Simulation summary

formula  theory  remark  adsorption energy from the free atom (negative if bound) [eV]
single bismuth atom on the (100) face of aluminum  r²SCAN+rVV10  this method missed its lab check on metal adatoms  -3.311